Calculated properties

the Boltzmann equation for a metal (on r2SCAN's electron-phonon coupling, with PBEsol's spin-orbit correction) predicts that Sc3Hf2N4 [C2/m] has a mean free path of electrons at 300 K in r2SCAN, with any correction for spin-orbit coupling of 5.1 nm, a phonon-limited resistivity at 300 K of 54.61 μΩ cm, a resistivity at 300 K of a square wire 8 nm wide in r2SCAN, with any correction for spin-orbit coupling of 68.4 μΩ cm, a Drude lifetime of the electrons at 300 K in r2SCAN, with any correction for spin-orbit coupling of 10.7 fs, a ratio of the highest to the lowest resistivity by direction in r2SCAN, with any correction for spin-orbit coupling of 1.49 and a phonon-limited resistivity at 300 K along the best direction in r2SCAN, with any correction for spin-orbit coupling of 46.08 μΩ cm.